When Rh2La3B2N3(112) (I4/mmm) is calculated with r²SCAN, the electron work function is 2.69 eV.